Q: What does LAK on r²SCAN geometries give for a Ga atom (bonded to 4 O at 1.84 to 1.90 Å) in low-density amorphous InGaZnO4 (4.75 g/cm³) (defect-free, melt-quenched sample 5) (remark: such values missed their lab check; a learned potential made the glass)?
A: The C_Q (e²qQ/h) of ⁷¹Ga is 22.5 MHz.

Q: What does HSE06 on r²SCAN geometries give for a Ga atom (bonded to 4 O; 3.29 Å from the defect) at an O vacancy holding one H (charge -1; as H on metal; the missing O was bonded to 2 In and 1 Ga; nearest metals Ga at 1.8 Å, In at 1.8 Å, In at 2.0 Å, Ga at 3.2 Å and Ga at 3.2 Å) in amorphous 1:3:2 indium-gallium-zinc oxide (remark: such values missed their lab check; a learned potential made the glass; it may ionize in a larger cell; metals trap two of the electrons, and in HSE06 such forms are almost never as stable as charge +1)?
A: The C_Q (e²qQ/h) of ⁷¹Ga is 23.4 MHz.

Task: estimate the r²SCAN result for a Ga atom (bonded to 5 O; 3.93 Å from the defect) at an O vacancy (charge 0; the missing O was bonded to 2 In, 1 Ga and 1 Zn; nearest metals Zn at 1.4 Å, In at 2.3 Å, In at 2.4 Å, Ga at 2.4 Å and Zn at 3.5 Å) in amorphous 2:1:1 indium-gallium-zinc oxide (remark: such values missed their lab check; a learned potential made the glass; it may ionize in a larger cell).
Answer: C_Q (e²qQ/h) of ⁷¹Ga 12.9 MHz and quadrupole asymmetry parameter η 0.49

Task: estimate the r²SCAN result for a Ga atom (bonded to 4 O; to 5 O without the defect; 3.89 Å from the defect) at interstitial H (charge -1; as H on metal; nearest metals Ga at 1.6 Å, Ga at 2.3 Å, Ga at 2.6 Å, Ga at 2.7 Å and Ga at 3.1 Å) in amorphous Ga2O3 (remark: such values missed their lab check; a learned potential made the glass; usually not the lowest form at this charge; includes a lasting rearrangement of the glass).
Answer: C_Q (e²qQ/h) of ⁷¹Ga -17.0 MHz and quadrupole asymmetry parameter η 0.31

Q: What does LAK on r²SCAN geometries give for a Ga atom (bonded to 4 O; 3.82 Å from the defect) at an O vacancy (charge +2; the missing O was bonded to 3 In and 1 Ga; nearest metals In at 2.2 Å, In at 2.3 Å, In at 2.4 Å, Ga at 2.4 Å and In at 3.1 Å) in amorphous 4:1:1 indium-gallium-zinc oxide (remark: such values missed their lab check; a learned potential made the glass; the sign means little, as η is near 1)?
A: The C_Q (e²qQ/h) of ⁷¹Ga is -21.9 MHz.

Q: What does LAK on r²SCAN geometries give for a Ga atom (bonded to 4 O; to 5 O without the defect; 2.67 Å from the defect) at interstitial H (charge +1; as a hydroxyl; nearest metals Ga at 2.4 Å, Ga at 2.4 Å, Ga at 2.7 Å, Ga at 2.8 Å and Ga at 3.2 Å) in amorphous In-Ga-Zn oxide (In:Ga:Zn = 1:2:1) (remark: such values missed their lab check; a learned potential made the glass; includes a lasting rearrangement of the glass; the sign means little, as η is near 1)?
A: The C_Q (e²qQ/h) of ⁷¹Ga is -14.7 MHz.

Task: estimate the LAK on r²SCAN geometries result for a Ga atom (neighbours O at 1.82, 1.86 and 1.88 Å; H at 1.57 Å; nearest metal Zn at 3.04 Å; 1.57 Å from the defect) at interstitial H (charge -1; as H on metal; nearest metals Ga at 1.6 Å, Ga at 2.2 Å, Ga at 3.0 Å, Zn at 3.1 Å and Zn at 3.3 Å) in amorphous Ga-Zn-O with Ga:Zn = 1:1 (remark: such values missed their lab check; a learned potential made the glass; usually not the lowest form at this charge).
Answer: C_Q (e²qQ/h) of ⁷¹Ga 13.1 MHz and quadrupole asymmetry parameter η 0.44

Q: What does LAK on r²SCAN geometries give for a Ga atom (bonded to 5 O; 2.48 Å from the defect) at interstitial H (charge +1; as a hydroxyl; nearest metals Zn at 2.3 Å, In at 2.4 Å, Ga at 2.5 Å, Zn at 2.7 Å and In at 3.0 Å) in amorphous 4:2:3 indium-gallium-zinc oxide (remark: such values missed their lab check; a learned potential made the glass; includes a lasting rearrangement of the glass)?
A: The C_Q (e²qQ/h) of ⁷¹Ga is 14.4 MHz.

Task: estimate the r²SCAN with semicore states result for a Ga atom (bonded to 5 O at 1.86 to 2.10 Å) in amorphous Ga-Zn-O with Ga:Zn = 5:1 (defect-free, melt-quenched sample 2) (remark: such values missed their lab check; a learned potential made the glass).
Answer: C_Q (e²qQ/h) of ⁷¹Ga -17.8 MHz